HSE06 hybrid DFT run on GaZr3O in No. 63 finished: density of states within about 0.2 eV of the Fermi energy = 0.386 states/eV per atom